HSE06 run on interstitial O near the interface of amorphous HfO2 on amorphous Al2O3, 5.8 Å into the amorphous HfO2 from interface 1, bonded to 3 Hf + 1 O at charge +2, bonded to 4 Hf at charge -2 (remark: one site in one model) finished: total spin magnetization in charge state +2 = 0.00 μ_B, d_min of the O atom (bond to O, q = +2) = 1.459 Å, intrinsic atomic orbital charge, O atom, q = +2 = -0.43 e
rev-vdW-DF2 run on decomposition of SiBr2CH3* to CH3* + SiBr2* on the Si-terminated (10-11) facet of hexagonal-phase MoSi2 (remark: not checked against measurements) finished: energy change of the surface reaction, each species adsorbed on its own = -0.46 eV
r²SCAN+rVV10 with HSE06 band edges run on Ge4Se3S (space group P-1, triclinic), Cd incorporated on the Ge sublattice, at the 2i position of the ordered alloy, a site surrounded by 1 S and 2 Se atoms at 2.53 Å on average (remark: a further charge may be stable) finished: sole stable charge state = 0.00 e
HSE06 run on N vacancy with added H near the interface of Si3N4 on the polar faces of GaN, 1.4 Å deep in a-Si3N4 on N-face GaN (000-1), interface 2 (remark: one site in one model; shallow levels aren't counted; the passivant doesn't stay bonded at the defect; its depth differs with its charge) finished: stable defect charge at EF − EV = 0, with EV that of GaN = 2 e, favored charge state under n-type-limit conditions, EF = EC of GaN = 0.00 e
RPBE + transition-state theory with a kT/h prefactor run on SiO2 on biaxially strained Si0.5Ge0.5(001) (in-plane lattice constant of Si), Si dangling bond (backed by two Si and one Ge, a model of the Pb1 centre) near the interface, 1.0 Å into the Si0.5Ge0.5 from interface 1, total charge 0, reaction: Si• + H2O → Si-OH + H (remark: one path at one site in one model; the released atom ends up bonded, not free; an end point may not be fully relaxed; the products have a lower arrangement; the end differs between HSE06 and r2SCAN; not checked against measurements) finished: base-10 logarithm of the reverse rate constant (s⁻¹) including zero-point energy at 125 °C = 2.0, base-10 logarithm of the reverse rate constant (s⁻¹) including zero-point energy at 400 °C = 6.7
ωB97M-V//ωB97X-D3(BJ) run on gas-phase dissociation SiCl3(iPr-amd) → SiCl2(iPr-amd) + Cl, iPr-amd: N,N'-diisopropylacetamidinato (remark: not checked against measurements) finished: dissociation energy at 0 K = 4.60 eV
r2SCAN run on amorphous In-Ga-O with In:Ga = 1:1, O atom (bonded to 1 In and 2 Ga at 1.89 to 2.10 Å), non-defective cell, melt-quench realization 6 (remark: such values missed their lab check; a learned potential made the glass) finished: ¹⁷O quadrupole coupling C_Q (eQV_zz/h) = 5.94 MHz, EFG asymmetry parameter η = 0.71
r2SCAN run on GaP (F-43m) with Se on 1.56% of the P sites (3.9×10²⁰ cm⁻³), periodic array of neutral dopants, at the undoped r2SCAN lattice, no spin-orbit coupling (remark: not checked against measurements; the sampled k-points may miss some valleys) finished: Fermi level position above the CBM (pristine host, same electron density, compensating jellium) = 0.141 eV
DD-RSH-CAM run on GeSi3 (space group P-4m2, tetragonal), Li incorporated on the Si sublattice, ordered alloy, Wyckoff position 2g with 2 Si and 2 Ge neighbors at an average distance of 2.38 Å (remark: a charge may not be stable; this method missed its lab check) finished: acceptor level (0/1-) below Ec = 0.29 eV, double acceptor level (1-/2-) below Ec = 0.13 eV
r²SCAN on HSE06 geometries run on α-quartz silicon dioxide, defect pair of Ga incorporated on the Si sublattice and Sn incorporated on the Si sublattice, charge 0, spin 1/2, about C1 symmetry, nucleus: O with 1 Ga at 1.98 Å and 1 Sn at 2.00 Å, with the most spin (remark: in a test radical the isotropic part was over 25% off the all-electron value) finished: ¹⁷O isotropic hyperfine coupling constant = -84.6 MHz, ¹⁷O dipolar hyperfine coupling T (A∥ = a_iso + 2T) = -117 MHz
r2SCAN run on ferroelectric orthorhombic hafnium dioxide, defect pair of Zr incorporated on the Hf sublattice and an interstitial H atom, charge -1, C1 symmetry, local vibrational mode: the 2nd highest of 3 finished: Δω_harm (H→D at the defect) = -374.6 cm-1, harmonic frequency ratio r = ω(H)/ω(D) for deuterium substitution of the defect's hydrogen = 1.386
PBEsol run on diffusion of the interstitial H along the Σ5 (310)[001] symmetric tilt grain boundary in fluorite CoSi2 (remark: not checked against measurements) finished: migration barrier along [001] = 0.79 eV, migration barrier along [1-30] = 1.11 eV, migration barrier along the easiest direction, referenced to bulk = 0.48 eV, migration barrier in the easiest direction minus the bulk's, plus the segregation energy = -0.28 eV
r²SCAN on r²SCAN+rVV10 geometries run on clean α-Al2O3(1-102), surface Al atom (bonded to 5 O, and to O of the adsorbate; 0.2 Å below the adsorbate-free surface's top heavy atom; Al-O 1.80 to 2.09 Å, Al-adsorbate O 1.85 Å) beside reacted acetylacetone (enol) (split into C5H7O2 (on Al) and H (on O)), adsorbed at an areal density of 0.82/nm² (remark: other products may be lower) finished: atoms-in-molecules (AIM) charge on Al in the ground state = 2.52 e, Al Bader charge (core-hole state, incl. hole charge) = 2.96 e
r²SCAN+rVV10 run on Si0.5Ge0.5(100)-(2×1):H (one H bonded to each dimer atom), band of the twist of CH2 bonded to C and N (3 modes per cell) at the reacting site after the step Si-H* + Hf(NEtMe)4 → Si-Hf(NEtMe)3* + HNEtMe, 1.2 nm² surface cell (remark: not checked against measurements; one random arrangement of the alloy; the product may have lower forms) finished: infrared intensity per cell for polarization perpendicular to the surface = 3.5 km/mol
PBE0-D3(BJ)//ωB97X-D3(BJ) run on SiH2I2 + CH3CH(CH3)OH → SiH2IOCH(CH3)2 + HI (gas-phase protonolysis) (remark: the same calculation in ωB97M-V missed its lab check on activation energies) finished: activation enthalpy ΔH‡ at 298 K for the singlet pathway from isolated reactants = 9.7 kJ/mol
optB88-vdW//rev-vdW-DF2 run on dissociation of Al(acac)Cl* into Al(acac)* and Cl* on Al/Ru-terminated RuAl(110), acac: acetylacetonate (remark: this method puts whole depositions too far uphill) finished: energy change of the surface reaction, each species adsorbed on its own = 0.42 eV
r²SCAN with HSE06 band edges run on α-calcium fluoride, interstitial Au atom (remark: a lower state may be missing; the guest may have taken a host atom's site; a further charge may be stable; the carriers may be the host's own; a charge may not be stable) finished: upper limit of the stable charge-state range = 3 e
ωB97M-V/SMD//B3LYP-D4 run on first transition state in the aqueous cleavage of the Ge-Ge bond of Ge(GeH3)(OH)F-GeH3 (a cluster model of germanium) by OH⁻, 3 further explicit waters, etchant at 1 mol/L, associative path; at this point: Ge-O forms and H transfer finished: WBI of the Ge–Ge bond to the leaving group = 0.93, IAO net charge q(Ge) of the central atom = 0.96 e, intrinsic atomic orbital (IAO) charge of the departing germanium = 0.26 e, Wiberg index for the partially formed Ge-O bond = 0.26
LDA run on charge-compensated La/Gd co-doped polar orthorhombic Hf0.5Zr0.5O2 (Pca2_1) with La on 3.12% and Gd on 3.12% of cation sites and vacancies on 1.56% of O sites, σ = 0, Hf15Zr15LaGdO63 SQS (one configuration), lowest path found for P reversal of 32 f.u., no constraint on the path (remark: not checked against measurements) finished: transition-state energy for polarization switching, relative to the initial polar state = 31.9 meV per formula unit
optB88-vdW//rev-vdW-DF2 run on NiCl2* → NiCl* + Cl* on H-precovered Ni/Si-terminated NiSi(111) (2.6 H/nm²), supercell area of 1.16 nm² (remark: the same calculation in rev-vdW-DF2 missed its lab check on clean surfaces' barriers; the layer rearranges into a higher form than its reference, and a lower one may exist; it may split as it lands) finished: energy barrier for the surface reaction from the adsorbed initial state = 0.52 eV
PBEsol run on polar Pca2₁ phase of Hf0.5Zr0.5O2 with 6.25 cat.% Sc and 3.12 cat.% W, stress-free boundary conditions, one quasirandom Zr15Hf14Sc2WO64 simulation cell, whole-cell polarization switching that swaps polar and spacer layers (remark: the same calculation in r2SCAN+rVV10 missed its lab check; another path to the same state is lower; real films switch at far lower fields) finished: intrinsic Ec from the steepest slope of the path (forward) = 13.6 MV/cm, intrinsic switching field from the maximum slope of the energy path, backward = 14.4 MV/cm
PBEsol + Boltzmann transport run on rock-salt tantalum monocarbide (space group Fm-3m, cubic) (remark: the same calculation in r2SCAN missed its lab check; the phonons aren't converged) finished: resistivity due to electron-phonon scattering at 295 K = 15.3 μΩ cm, resistivity due to electron-phonon scattering at 373 K = 20.1 μΩ cm
PBEsol on HSE06 geometries run on 4H-silicon carbide (space group P6_3mc, hexagonal), defect pair of S incorporated on the C sublattice and vanadium incorporated on the Si sublattice, 4H polytype, charge +2, spin 1/2, on the quasi-cubic site of C and the quasi-cubic site of Si, about Cs symmetry, nucleus: Si with 4 C at 1.87 to 1.90 Å, 3.19 Å from the atom with the most spin, mean of 2 alike (remark: the isotropic part lacks core polarization) finished: ²⁹Si a_iso = -6.64 MHz, ²⁹Si anisotropic hyperfine parameter b (with A∥ = a + 2b) = -0.48 MHz
HSE06 on r²SCAN geometries run on amorphous In-Zn-O with In:Zn = 1:2, O atom (bonded to 2 In and 2 Zn; 2.79 Å from the defect) at an O vacancy with two H 4.3 Å away (charge 0; as two H on metals; the missing O was bonded to 4 In; the metals nearest to the vacant site are In at 2.2 Å, In at 2.7 Å, In at 2.7 Å, In at 2.9 Å and Zn at 3.0 Å) (remark: such values missed their lab check; a learned potential made the glass; includes a lasting rearrangement of the glass) finished: ¹⁷O quadrupole coupling C_Q (eQV_zz/h) = -1.80 MHz